Computed values

compound; space group; functional; volumetric mass density [g/cm3]; decomposition energy (negative if stable) [meV per atom]; cohesive energy [eV/atom]; electronic density of states at the Fermi level N(EF) [per eV per atom]
hexagonal CaMgNi3B; P6/mmm; r²SCAN+rVV10; 5.10; -6; 4.48; 0.40
cubic LaCu3Fe4O12; Im-3; r²SCAN; 6.25; -4; 5.00; 0.16